Simulation summary

* NiBa4SbO8 (Cmmm): BLYP (remark: doubtful: it includes the strain energy of another functional's geometry) formation energy -2.20 eV/atom
* Hf (R-3m): vdW-DF-C09 density of states within about 0.2 eV of the Fermi energy 1.041 states/eV per atom, mean carrier speed at the Fermi energy 3.673 10⁵ m/s
* AlPtTi (P63/mmc): MS-B86bl density of states within about 0.2 eV of the Fermi energy 0.664 states/eV per atom
* AlGaIn2N4 (Amm2), +1% [100] uniaxial strain: revTPSS E(ε) − E(0) 0.702 meV atom⁻¹, uniaxial stress σ (positive in tension) 1.905 GPa
* SnTl2SeTe (P21/m), in the unit cell of K2SnSeTe: mTASK calculated E_gap 1.19 eV
* SnZrPb2O6 (Pmm2), +2% equibiaxial strain in (001), other strain components zero: r2SCAN calculated E_gap 3.08 eV
* Hg2SnMg2S5 (R3m): PBEsol density of states within about 0.2 eV of the Fermi energy 0.146 states/eV per atom
* FeCrSrP2 (I-4m2): PET-OMat-S (machine-learned potential) formation energy -0.74 eV/atom
* Cr2MnGeSe6 (R3): MACE-MPA-0 (machine-learned potential) compression modulus 57 GPa
* NbB2 (niobium diboride) (R-3m): r2SCAN density 6.423 g/cc, average distance from each atom to its closest neighbor 1.962 Å, a 3.056 Å, lattice parameter c 21.96 Å, average distance from the Nb site to its 10 nearest neighbors 2.422 Å [measured: NbB2 (hexagonal, P6/mmm): density = 6.98 g/cm³]
* OsY6O12 (R-3): r2SCAN net magnetic moment μ 0.11 μB per atom
* fluorite-type PtAl2 (Fm-3m), +2% uniaxial strain along [111]: r2SCAN density of states within about 0.2 eV of the Fermi energy 0.379 states/eV per atom, mean carrier speed at the Fermi energy 10.28 10⁵ m/s, E(ε) − E(0) 3.320 meV atom⁻¹, uniaxial stress σ (positive in tension) 2.886 GPa